DFT results

Within PBE+D3(BJ), monoclinic TaWTe$_{4}$ (space group Cm, monoclinic) is found to have a lattice parameter a of 13.53 angstrom, a lattice parameter b of 3.579 angstrom, a c lattice constant of 6.185 angstrom, a density of 9.825 g/cc, a nearest-neighbor distance averaged over all atoms of 2.730 angstrom and an interaxial angle β in the conventional cell of 98.89 deg.

trigonal Hf$_{4}$CNS$_{2}$ (space group P$\bar{3}$m1, trigonal) was studied in GGA-PBE, where its lattice parameter a equals 3.365 angstrom and its c lattice constant equals 11.96 angstrom.

Within GGA-PBE, $\mathrm{Ti_{Zr}}$ (site 3 of 3) in trigonal HfZrN$_{2}$ (space group P3m1, trigonal) (11.1% Ti doping) is found to have a lattice parameter a of 3.216 angstrom, a c lattice constant of 15.79 angstrom, a mean distance between the dopant and its 6 nearest neighbours of 2.244 angstrom and a per-atom volume change ΔV/V$_{0}$ of -1.060 %.

Sc5InN6 (space group Cmmm) was studied in GGA-PBE, where its lattice parameter a equals 4.552 angstrom, its lattice parameter b equals 13.67 angstrom and its c lattice constant equals 4.552 angstrom.

GeSi2N4 (space group Pm) was studied in r²SCAN, where its lattice parameter a equals 7.742 angstrom, its lattice parameter b equals 2.963 angstrom, its c lattice constant equals 7.754 angstrom and its interaxial angle β in the conventional cell equals 119.8 deg.

Experimentally, CdGa2Se4 (I-4) has a = 5.73, c = 10.7 Å (defect chalcopyrite, 298 K). Within r²SCAN, defect chalcopyrite CdGa$_{2}$Se$_{4}$ (space group I$\bar{4}$, tetragonal) is found to have a lattice parameter a of 5.818 angstrom and a c lattice constant of 10.82 angstrom.

In the lab, Ge (diamond, Fd-3m) shows a density of 5.32 g/cm³ (298 K). beta-tin Ge (space group I4$_{1}$/amd, tetragonal) was studied in GGA-PBEsol, where its lattice parameter a equals 5.116 angstrom, its c lattice constant equals 2.809 angstrom, its density equals 6.562 g/cc, its nearest-neighbor distance averaged over all atoms equals 2.653 angstrom and its average distance between Ge and its 6 nearest neighbours equals 2.705 angstrom.

$\mathrm{Ni_{Cu}}$ in theta-CuGa$_{2}$ (1-in-8 replacement) was studied in LDA, where its lattice parameter a equals 2.773 angstrom, its c lattice constant equals 5.670 angstrom, its mean distance between the dopant and its 12 nearest neighbours equals 2.592 angstrom and its per-atom volume change ΔV/V$_{0}$ equals -0.960 %.

Within GGA-PBEsol, In3As2Sb (space group F222) is found to have a lattice parameter a of 6.236 angstrom, a lattice parameter b of 6.239 angstrom, a c lattice constant of 18.70 angstrom, a density of 5.624 g/cc, a nearest-neighbor distance averaged over all atoms of 2.680 angstrom and an average distance between In and its 4 nearest neighbours of 2.702 angstrom.

Within GGA-PBEsol, hexagonal ZnTe (space group P6$_{4}$22, hexagonal) is found to have a lattice parameter a of 4.266 angstrom and a c lattice constant of 9.575 angstrom.

Within PBE+D3(BJ), rhombohedral Sb$_{2}$SeTe$_{2}$ (space group R3m, rhombohedral) is found to have a lattice parameter a of 4.193 angstrom, a c lattice constant of 29.09 angstrom, a density of 6.496 g/cc, a nearest-neighbor distance averaged over all atoms of 2.953 angstrom and an average interlayer distance d of 9.698 angstrom.

Within GGA-PBEsol, $\mathrm{Te_{S}}$ (site 1 of 4) in monoclinic KCrAs$_{2}$S$_{7}$ (space group C2, monoclinic) (1-in-21 replacement) is found to have a lattice parameter a of 9.026 angstrom, a lattice parameter b of 9.652 angstrom, a c lattice constant of 6.537 angstrom, a mean distance between the dopant and its 2 nearest neighbours of 2.644 angstrom and a per-atom volume change ΔV/V$_{0}$ of 3.081 %.

Within GGA-PBEsol, $\mathrm{Ge_{Si}}$ (site 2 of 2) in orthorhombic TaTi$_{3}$Si$_{4}$ (space group Pmmm, orthorhombic) (1-in-16 replacement) is found to have a lattice parameter a of 3.572 angstrom, a lattice parameter b of 4.328 angstrom, a c lattice constant of 7.542 angstrom, a mean distance between the dopant and its 12 nearest neighbours of 2.788 angstrom and a per-atom volume change ΔV/V$_{0}$ of 0.622 %.

Within r2SCAN+D3(BJ), V substituting for Ti in SnTiS4 (space group P-3m1) (1 in 4) is found to have a lattice parameter a of 3.534 angstrom, a c lattice constant of 11.61 angstrom, a mean distance between the dopant and its 6 nearest neighbours of 2.419 angstrom and a per-atom volume change ΔV/V$_{0}$ of -0.836 %.

CdSn5O6 (space group Pmm2) was studied in PBE+D3(BJ), where its lattice parameter a equals 3.848 angstrom, its lattice parameter b equals 11.43 angstrom, its c lattice constant equals 4.672 angstrom, its density equals 6.481 g/cc, its nearest-neighbor distance averaged over all atoms equals 2.195 angstrom and its average interlayer distance d equals 4.672 angstrom.

Within GGA-PBEsol, $\mathrm{Ba_{Sr}}$ in tetragonal SrTl (space group P4/mmm, tetragonal) (doped at 1 in 16, biaxially strained by +2.4% in the (001) plane) is found to have a lattice parameter a of 4.121 angstrom, a c lattice constant of 3.919 angstrom, a mean distance between the dopant and its 14 nearest neighbours of 3.786 angstrom and a per-atom volume change ΔV/V$_{0}$ of 0.656 %.